## Si vacancy with added 2 H near the interface of nitrided SiO2 on 4H-SiC(11-20), 2.2 Å into the 4H-SiC from interface 1
DFT-HSE06 results
remark: one site in one model; this method missed its lab check
isotropic C-13 hyperfine coupling of the atom with the most spin (charge state +1): 95.1 MHz

## interstitial-type C defect near the boundary of non-crystalline Al₂O₃ on non-crystalline InGaZn₄O₇, 0.1 Å into the amorphous Al2O3 from interface 2, bonded to 2 O + 1 Zn at charge +3, bonded to 1 Ga + 1 O + 1 Zn at charge 0
DFT-HSE06 results
remark: one site in one model; this method missed its lab check
isotropic C-13 hyperfine coupling of the atom with the most spin (charge state +1): -3.6 MHz